Simulation summary

delafossite CoCuO2, temperature: 300, grain: 20, mass of: Co, mass: 27.0 by Boltzmann equation in the hybrid HSE06, with Co's mass set to 27 → mean LTC at 300 K and 20 nm grain size from BTE calculations with the HSE06 hybrid functional after changing one element's atomic mass 21.36 W m⁻¹ K⁻¹